compound & symmetry & case & functional & remark & result \\
\hline
clean Si0.5Ge0.5(100)-p(2×2) with buckled dimers & - & C atom (bonded to 3 H and N; one of 2 alike) of intact adsorbed HNMe2, areal coverage of 0.82 per square nanometer & r2SCAN+rVV10 & one random arrangement of the alloy & bond length C-H 1.09 Å; bond length C-N 1.48 Å; height above the adsorbate-free surface's top heavy atom 1.1 Å \\
Cl-saturated Ge(111) (one Cl bonded to each top Ge atom) after 6.4 Cl per nm² has been adsorbed & - & lateral cell area of 1.25 nm² & r2SCAN+rVV10 & a rebuilt layer, which a real surface needn't reach; from a provisional projection & mean Cl-Ge ICOHP (added Cl bonded to 1 Ge) -6.50 eV; mean Cl-Ge bond order ICOBI (added Cl bonded to 1 Ge) 0.90 \\
baddeleyite-type hafnium(IV) oxide & - & Cu_Hf, charge -2, 1 unpaired electron, Cu relaxed off the site, no free-carrier scattering, 1e20 defects/cm³, axes a < b < c & PBEsol (partly with r2SCAN force constants) + T-matrix and Boltzmann transport & the same calculation in r2SCAN missed its lab check on dopants that give free carriers; the defect's scattering is probably a little low; leaves out scattering by the defect's spin or reorientation; the host's anharmonic force constants fit less well than usual & lattice thermal conductivity at 300 K (along a) 10.1 W/(m K); lattice thermal conductivity at 300 K (along b) 11.6 W/(m K); lattice thermal conductivity at 300 K (perpendicular to a and b) 8.69 W/(m K) \\
rock-salt AlN doped with 25 at.% Y (cation basis) & - & fully relaxed, single Al36Y12N48 SQS & HSE06 on r2SCAN+rVV10 geometries & the same calculation in r2SCAN+rVV10 missed its lab check & energy relative to the wurtzite phase 245.2 meV per formula unit \\
the gas-phase ligand exchange SiH2(CH3)(N(CH3)2) + Al(CH3)3 → SiH(CH3)2(N(CH3)2) + AlH(CH3)2 & - & - & ωB97X-D3(BJ) & - & Si-C distance (new bond in the first product) 1.88 Å; Si-C Mayer bond order (new bond in the first product) 1.12; Hirshfeld charge on the Si in the first product 0.39 e; Al-H distance (new bond in the second product) 1.59 Å; Al-H Mayer bond order (new bond in the second product) 0.94; Hirshfeld charge on the Al in the second product 0.55 e \\
substitutional Hf on the Ni site in amorphous Ni50Zr50 & - & avg. over sites & DFT (r2SCAN) & not checked against measurements; a learned potential made the glass; only 1 site gave a value; sites were chosen for an easy hop of the host's atom & barrier to hop into a neighbouring Ni vacancy 0.08 eV \\
(010)-oriented β-Ga2O3 with a hydroxylated surface, 5.8 terminal and 5.8 bridge-bonded OH per nm² & - & reaction O-H* + Sn(OMe)4 → O-Sn(OMe)3* + MeOH (first ligand exchange), 1.37 nm² slab cell & ωB97M-V//r2SCAN+rVV10 & r2SCAN+rVV10 missed its lab check on barriers; a higher saddle may lie on the way; other bonds change too; the path ends above the lowest product, and the step's own rise may be far lower & overall barrier (largest rise from any state to a later one, desorption included) 3.03 eV \\
a single Zr adatom on bare GaN(10-10) & - & - & transition-state theory on rev-vdW-DF2 with r2SCAN+rVV10's prefactor & the same calculation in r2SCAN+rVV10 missed its lab check on barriers; the adatom is metastable, as it's lower once it enters or rearranges the surface; assumes that the spin changes freely along the path & rate per path of hopping in the second easiest direction (25 °C) 1.7e-54 s⁻¹; rate per path of hopping in the second easiest direction (100 °C) 4.7e-41 s⁻¹; rate per path of hopping in the second easiest direction (250 °C) 9.8e-26 s⁻¹; rate per path of hopping in the second easiest direction (400 °C) 3.1e-17 s⁻¹ \\
In-Ga-Zn oxide (amorphous, 2:1:2 metal atomic ratio) & - & Zn atom (neighbours O at 1.90, 1.92 and 1.95 Å; nearest metal Ga at 2.88 Å; 1.6 Å from the defect) at an O vacancy with one H 3.8 Å away (charge 0; as H on metal; the missing O was bonded to 2 In and 1 Zn; the metals nearest to the vacant site are Zn at 1.6 Å, Ga at 1.8 Å, Zn at 2.2 Å, Zn at 3.1 Å and In at 3.1 Å) & DFT (r2SCAN) & not checked against measurements; a learned potential made the glass; the isotropic part lacks core polarization; this form is never the stable one in HSE06 & isotropic ⁶⁷Zn hyperfine coupling 94.0 MHz; principal ⁶⁷Zn hyperfine value (smallest in size) 84.0 MHz; principal ⁶⁷Zn hyperfine value (middle in size) 87.0 MHz; principal ⁶⁷Zn hyperfine value (largest in size) 113 MHz \\
the reactant complex of the gas-phase abstraction Ta(CH3)3Cl2 + GeH3 → Ta(CH3)3Cl + GeH3Cl & - & doublet & PBE0-D3(BJ)//ωB97X-D3(BJ) & not checked against measurements; strong spin-orbit coupling is left out & enthalpy at 298 K relative to the separated reactants -14.0 kJ/mol \\
In-Ga-Zn oxide (amorphous, 10:1:1 metal atomic ratio) & - & In atom (bonded to 5 O at 2.03 to 2.42 Å), quenched sample no. 6, free of defects & DFT (r2SCAN) & such values missed their lab check, which had only other elements; a learned potential made the glass & quadrupole coupling C_Q of ¹¹⁵In -330 MHz; field-gradient asymmetry η 0.12 \\
Si dangling bond (backed by two N and one O) with added S near the interface of SiO2 on Si3N4 & - & 0.7 Å into the a-Si3N4 from interface 2 & DFT (r2SCAN) & one site in one model; its depth differs with its charge; the site was built around H, so may be tight; a lower structure may be missing; the passivant also bonds to other atoms; a nearby site is lower; a lower state of another sort isn't counted; not checked against measurements & binding energy (positive if bound) relative to a free S atom (charge +1 before and after) 1.37 eV \\
α-cristobalite SiO2(101) with 4.9 Q3 silanols (single Si-OH) per nm² & - & reaction O-Ge(OMe)3* + Sb(SiMe3)3 → O-Ge(OMe)2(Sb(SiMe3)2)* + SiMe3(OMe) (ligand swap with a co-reactant; following O-H* + Ge(OMe)4 → O-Ge(OMe)3* + MeOH; the grafted Ge is bonded to one O of the surface), 1.63 nm² slab cell & r2SCAN+rVV10 & - & Ge-Sb distance at the transition state (a bond that the reaction forms) 2.64 Å; Si-O distance at the transition state (a bond that the reaction forms) 2.10 Å; Sb-Si distance at the transition state (a bond that the reaction breaks) 2.67 Å; Ge-O distance at the transition state (a bond that the reaction breaks) 1.99 Å; lower bound on the transition state's imaginary frequency 76 cm-1 \\
gas-phase ligand-exchange reaction WH3Cl2 + AlH3 → WH4Cl + AlH2Cl & - & - & PBE0-D3(BJ)//ωB97X-D3(BJ) & not checked against measurements; one step's saddle wasn't found in DFT; part of the path wasn't followed, so the barrier may be higher; strong spin-orbit coupling is left out & transition-state enthalpy at 298 K (relative to the separated reactants, doublet path, step 1 of 2) -145.1 kJ/mol \\
the gas-phase ion-pair formation e⁻ + ZrCpBr2 → ZrCpBr⁺ + Br⁻ + e⁻ & - & - & CCSD(T)//ωB97X-D3(BJ) & not checked against measurements & thermochemical threshold energy at 0 K 7.63 eV \\
reaction cyclo[CH(SiI3)CHCHCHCH]* → (Cp)* + SiI3* on Co/Si-terminated CoSi2(110) & - & - & rev-vdW-DF2 & not checked against measurements & reaction energy (each species adsorbed separately) -1.08 eV \\
4H-carborundum & P6_3mc & P_Si–Ti_Si, 4H polytype, charge 0, spin 1/2, on the quasi-cubic site of Si and the quasi-cubic site of Si, about C1 symmetry, nucleus: Ti with 4 C at 2.02 to 2.11 Å, part of the defect and with the most spin & hybrid DFT (HSE06) & transition-metal guests' couplings missed their lab check; much of the isotropic part may be the PAW potential's error; the orbital term is left out, and may be large & isotropic ⁴⁷Ti hyperfine coupling a 28.4 MHz \\
wurtzite aluminium nitride & P6_3mc & Sc_Al–Si_Al, charge 0, spin 1/2, about C1 symmetry, nucleus: Al with 4 N at 1.90 to 1.94 Å, 2.94 Å from the atom with the most spin & DD-PBE0 on HSE06 geometries & - & quadrupole coupling eQVzz/h of ²⁷Al -2.75 MHz; net spin on the atom (in its Voronoi cell) 0.157 electrons \\
Ge dangling bond with three Ge back-bonds in the near-interface region of Ge(001) covered by SiO2 & - & 1.1 Å into the Ge from interface 2, total charge +1, reaction: Ge-H + H in a bond of the channel → bare Ge + H2 & DFT (r2SCAN) & one path at one site in one model; not checked against measurements & energy of the initial state relative to the neutral dangling bond alone, H2 in the gas and a hole at the valence edge of Ge 0.48 eV; energy of the transition state relative to the neutral dangling bond alone, H2 in the gas and a hole at the valence edge of Ge 1.42 eV \\
m-Hf0.5Zr0.5O2 (001) slab in vacuum (P21/c, 6 cation layers) & - & Hf/Zr alternating planes, 2×1 cell, bare surfaces, 2 Gd_Hf and 1 V_O per 53 Å² cell, dopants in the surface cation layer of the face whose vacuum level was lower before doping & r2SCAN+rVV10 & not checked against measurements & solution energy (taking up bixbyite Gd2O3 and giving off monoclinic HfO2) -0.294 eV per Gd; change on doping in the vacuum-level step (face with the higher vacuum level before doping minus face with the lower vacuum level before doping) 0.76 eV \\
dissociation of adsorbed AlCl3 into adsorbed AlCl2 and Cl on CH2CHCH2-precovered Al/Ir-terminated IrAl(110) (2.9 CH2CHCH2/nm²) & - & simulation cell of 1.02 nm² in the surface plane & rev-vdW-DF2 & this method missed its lab check on clean surfaces' barriers; the saddle has no imaginary mode on a rigid slab & activation barrier from the adsorbed reactant 0.50 eV; energy of the transition state relative to the gas-phase reactant -1.98 eV \\
single Nb atom adsorbed on Ni(100) & - & - & RPBE & the same calculation in r2SCAN+rVV10 missed its lab check on barriers & hopping diffusion barrier in the easiest direction 0.924 eV; barrier for exchange with a surface atom 0.851 eV \\
amorphous In-Zn mixed oxide with a molar In-to-Zn ratio of 1:1 & - & O atom (bonded to 1 In and 3 Zn; 3.06 Å from the defect) at an O vacancy (charge 0; the missing O was bonded to 3 In; nearest metals In at 2.0 Å, In at 2.3 Å, In at 2.6 Å, Zn at 3.2 Å and Zn at 3.3 Å) & LAK on r2SCAN geometries & such values missed their lab check; a learned potential made the glass; it may ionize in a larger cell & quadrupole coupling C_Q of ¹⁷O -2.25 MHz \\
interstitial H in amorphous In-Mg oxide (In:Mg = 5:1) & - & 145-atom sample no. 6 & r2SCAN + transition-state theory & a learned potential made the glass; the activation energy is too high, to judge by measurements on In-Ga-Zn oxides & activation energy of the defect's diffusivity (charge +1, 100 to 400 °C) 1.54 eV; log10 of the diffusivity's Arrhenius prefactor in cm²/s (charge +1, 100 to 400 °C) -1.5 \\